DFT results

Within r2SCAN+rVV10, non-crystalline Ta0.55Al0.45O2.05 (remark: a learned potential made the glass) is found to have a harmonic heat capacity at 500 K of 0.452 J/(g K) and a harmonic heat capacity at 600 K of 0.472 J/(g K).
Within r2SCAN+rVV10, non-crystalline silicon aluminum oxynitride (Al/(Si+Al) = 0.21, N/(N+O) = 0.21) (remark: a learned potential made the glass) is found to have a mean Born effective charge of aluminum of 2.72 e, a mean Born effective charge of nitrogen of -2.06 e, a mean Born effective charge of oxygen of -1.75 e and a mean Born effective charge of silicon of 3.22 e.
Within r2SCAN+rVV10, non-crystalline B0.56Ca0.38Al0.06O1.31 (remark: a learned potential made the glass) is found to have a harmonic heat capacity at 500 K of 1.03 J/(g K) and a harmonic heat capacity at 600 K of 1.09 J/(g K).
A Re atom occupying a Si site (Re_Si) in non-crystalline O-La-Si (18.2 at.% La and 18.2 at.% Si, balance O) was studied in HSE06 hybrid DFT (remark: this method missed its lab check; a learned potential made the glass), where its σ[ε_vert(+3→+2) − E_VBM] over sites equals 0.37 eV, its σ[ε_vert(+2→+3) − E_VBM] over sites equals 0.43 eV, its σ[ε_vert(+2→+1) − E_VBM] over sites equals 0.40 eV, its σ[ε_vert(+1→+2) − E_VBM] over sites equals 0.64 eV, its σ[ε_vert(+1→0) − E_VBM] over sites equals 0.65 eV and its σ[ε_vert(0→+1) − E_VBM] over sites equals 0.42 eV.
Within r2SCAN+rVV10, amorphous Hf82Mg13La5 oxide (remark: a learned potential made the glass) is found to have a density (d) of 8.799 g cm⁻³, a Young's modulus of 146.419 GPa, an avg. CN of cations of 6.230, a bond length (mean) of 2.122 Å and a ΔE_form of -3.670 eV per atom.
amorphous Si55B31Mg14 oxynitride with 6% N was studied in r2SCAN meta-GGA (remark: a learned potential made the glass), where its total dielectric constant (electronic + ionic) equals 4.671.
Interstitial N in amorphous MgAl2O4 (mean over sites) was studied in HSE06 hybrid DFT (remark: this method missed its lab check; a learned potential made the glass; only 1 of 6 sites gave a value), where its vertical trap level above the valence band edge for q = -1 → -2 equals 4.81 eV and its vertical charge transition level below the CBM, charge -1 to -2 equals 0.19 eV.
Within r2SCAN+rVV10, non-crystalline Si0.59P0.27Al0.14O2.06 (remark: a learned potential made the glass) is found to have a harmonic heat capacity at 500 K of 0.966 J/(g K) and a harmonic heat capacity at 600 K of 1.03 J/(g K).
Within r2SCAN+rVV10, non-crystalline Se0.48Ge0.3Te0.22 (remark: a learned potential made the glass; this method failed its lab check; its conductivities tend to be low) is found to have a kAF (T = 600 K) of 0.133 W/(m·K).
Within r2SCAN with HSE06's shift, amorphous Al66Si24Y10 oxide (remark: a learned potential made the glass) is found to have a theoretical optical band gap (Tauc) of 6.102 eV and a real part of the refractive index at 633 nm of 1.654.
a-Co0.76B0.13Zr0.11 was studied in r2SCAN meta-GGA (remark: a learned potential made the glass), where its harmonic heat capacity at 100 K equals 0.225 J/(g K), its harmonic heat capacity at 150 K equals 0.305 J/(g K), its harmonic heat capacity at 200 K equals 0.350 J/(g K), its harmonic heat capacity at 250 K equals 0.377 J/(g K), its harmonic heat capacity at 300 K equals 0.395 J/(g K) and its harmonic heat capacity at 400 K equals 0.414 J/(g K).
non-crystalline Ti0.53Ta0.36Al0.11O2.12 was studied in r2SCAN+rVV10 (remark: a learned potential made the glass), where its density (d) equals 5.371 g cm⁻³, its Young's modulus equals 97.242 GPa, its avg. CN of cations equals 5.365, its bond length (mean) equals 1.923 Å and its ΔE_form equals -3.167 eV per atom.